Simulation summary

According to hybrid DFT (HSE06), an O vacancy with added 2 H near the interface of SiO2 on the polar faces of 4H-SiC (3.1 Å deep in amorphous SiO$_{2}$ measured from interface 1, SiO$_{2}$ on the (0001) Si face of 4H-SiC) (remark: one site in one model; its depth differs with its charge; not checked against measurements) has a reaction energy ΔE for passivation with H$_{2}$ molecules as the atom reservoir (ΔE < 0 if exothermic, E$_{F}$ at midgap in 4H-SiC) of -1.37 eV.